DFT results

monoclinic O<sub>2</sub>Zr, H<sub>i</sub>–O<sub>i</sub>, charge 0, spin 1/2, about C1 symmetry, nucleus: O with 3 Zr at 2.04 to 2.13 Å, 2.38 Å from the atom with the most spin
functional: PBEsol on HSE06 geometries
remark: this charge is never the stable one
isotropic ¹⁷O hyperfine constant A<sub>iso</sub>: -19.6 MHz
b(¹⁷O) in A∥ = a + 2b: -15.4 MHz
quadrupolar coupling constant χ of oxygen-17: 0.93 MHz
spin-up minus spin-down electron count in the atom's Voronoi cell: 0.096 electrons

aqueous conversion of [Ga(C4H4O6)(H2O)4]⁺ (octahedral, singlet, ligand bound by 1 alcohol O and 1 carboxyl O, protonated at alcohol O and carboxyl O) to [Ga(C4H4O6)(H2O)3]⁺ (octahedral, singlet, ligand bound by 1 alcohol OH and 2 carboxyl O, protonated at alcohol O and coordinated alcohol O), balanced by liquid water; ligand, in any protonation state: L-tartrate
functional: ωB97M-V/SMD//B3LYP-D4 with no outer waters
remark: not checked against measurements
ΔG⦵ at 25 °C: 3.3 kJ mol⁻¹

an isolated pair of neutral Si and Zr atoms, lowest electronic state found, spin-unrestricted
functional: scalar-relativistic CCSD(T)
remark: unlike r2SCAN's
number of unpaired electrons (n<sub>α</sub> − n<sub>β</sub>) at r = 1.4 Å: 0.00
number of unpaired electrons (n<sub>α</sub> − n<sub>β</sub>) at r = 1.5 Å: 0.00
number of unpaired electrons (n<sub>α</sub> − n<sub>β</sub>) at r = 2.2 Å: 2

hydrogenated amorphous silicon, with 10% H (modelled as H12Si108), reaction Si-Si + H2 → Si-H + H-Si of one molecule with one Si-Si bond, at one 2.34 Å bond picked for a low transition state, with the attacked Si bonded to 4 Si, and the leaving Si to 4 Si at angles of 93°, 104° and 139° to the bond, at the transition state
functional: r2SCAN+rVV10
remark: a learned potential made the glass; other bonds change too; the highest of 3 saddles
distance d between the Si at the site of attack and the leaving Si: 2.35 angstrom
separation between the Si under attack and the incoming molecule's attacking H: 2.61 angstrom
attacking hydrogen–transferred hydrogen separation: 0.95 angstrom
d(Si_leaving–H_transferred): 2.53 angstrom

the gas-phase reaction Ta(NEt)(NH2)3 → Ta(NEt)(NH2)2 + NH2
functional: PBE0-D3(BJ)
r(Ta-N), leaving ligand, reactant geometry: 1.991 angstrom
Wiberg-Mayer bond order to the leaving group (total): 0.99
compliance-based force constant of the bond that breaks: 342 N/m
Q<sub>Bader</sub>(L), L = leaving ligand, reactant geometry: -0.58 e
non-ZPE-corrected dissociation energy to fragments in their unrelaxed geometries: 457 kJ mol⁻¹

In-Ga-Zn oxide (amorphous, 3:1:2 metal atomic ratio), O atom (bonded to 2 In and 1 Zn at 1.96 to 2.07 Å), defect-free, quenched sample 4
functional: HSE06 on r2SCAN geometries
remark: such values missed their lab check; a learned potential made the glass
¹⁷O quadrupolar coupling constant C_Q: -4.56 MHz

SiH<sub>2</sub>F<sub>2</sub>_ads on molybdenum (110)
functional: r2SCAN+rVV10//rev-vdW-DF2
remark: the same calculation in rev-vdW-DF2 missed its lab check; some starts fell apart, so it may be short-lived
binding energy to the surface (negative if bound): -2.43 eV
formation energy E<sub>f</sub> with respect to gaseous HF, SiH<sub>4</sub> and H<sub>2</sub>: -5.04 eV

non-crystalline sp² BN, one N2 molecule, at one cell's lowest site, centred 3.13 Å from the nearest atom of the undisturbed glass, closest contact N to B 2.97 Å
functional: r2SCAN+rVV10
remark: not checked against measurements; the glass is a bond-switching model; for the intact gas, which may also react with the glass
incorporation energy E<sub>inc</sub> (free-gas reference, negative means bound): -0.30 eV
E<sub>sol</sub>(with ZPE) − E<sub>sol</sub>(without ZPE): 0.03 eV